Calculated properties

According to r2SCAN+rVV10, Dy2NF2 (P-3m1) (face: (0 0 1)) has an A({0001})/A_total from the Wulff construction of 56 %.
At the r2SCAN+rVV10 level, La3Mg2Si3 (P63/mcm) (face: (0 0 1)) shows an A({0001})/A_total from the Wulff construction of 16 %.
According to DFT (r2SCAN), sodium tetratitanate (P-3c1) (face: (0 0 1)) has an A({0001})/A_total from the Wulff construction of 42 %.
According to r2SCAN+rVV10, Dy2CF2 (P4/nmm) (remark: with most of the surface rearranged) has an A({0001})/A_total from the Wulff construction of 34 %.